Simulation summary

## CdCl2-type NiCl$_2$ (R$\bar{3}$m, rhombohedral)
rev-vdW-DF2 results
calculated energy band gap: 0.81 eV
experimental value: band gap 4.7 eV

## Al2GaInO6 (R3)
GW (G0W0 from PBEsol) results
calculated energy band gap: 5.17 eV